Simulation summary

| crystal | symmetry | case | method | result |
|---|---|---|---|---|
| ordered Si0.5Ge0.25Sn0.25 | Pmm2 | +1.5% isotropic strain within the (001) plane | rev-vdW-DF2 | energy relative to the unstrained cell 3.889 meV/atom; mean in-plane stress, positive in tension 1.626 GPa |
| ordered In0.5Al0.5N | P3m1 | -0.8% isotropic strain within the (0001) plane | SevenNet-l3i5 (machine-learned potential) | energy relative to the unstrained cell 1.656 meV/atom; mean in-plane stress, positive in tension -2.518 GPa |
| AlGaPSb | Pmm2 | -2.4% strain applied along the [010] axis | PET-OMat-S (machine-learned potential) | energy relative to the unstrained cell 4.701 meV/atom; uniaxial stress, positive in tension -2.450 GPa |
| Al2BP3 | I-4m2 | -0.5% strain applied along the [100] axis | PET-OMat-S (machine-learned potential) | energy relative to the unstrained cell 0.246 meV/atom; uniaxial stress, positive in tension -0.847 GPa |
| ordered Si0.5Ge0.5 | P-3m1 | +1% isotropic strain within the (0001) plane | Tersoff (force field) | energy relative to the unstrained cell 2.617 meV/atom; mean in-plane stress, positive in tension 1.943 GPa |
| rock-salt barium sulphide | Fm-3m | +0.5% isotropic strain within the (001) plane | PET-OMAD-S (machine-learned potential) | energy relative to the unstrained cell 0.555 meV/atom; mean in-plane stress, positive in tension 0.545 GPa |
| zinc-blende aluminium phosphide | - | +1.5% [001]/[110] shear strain | PET-MAD-S 1.6+D3(BJ) (machine-learned potential) | energy relative to the unstrained cell 0.969 meV/atom; shear stress 0.993 GPa |
| cubic titanium monocarbide | - | +0.8% isotropic strain within the (001) plane | MEAM (force field) | energy relative to the unstrained cell 2.461 meV/atom; mean in-plane stress, positive in tension 4.490 GPa |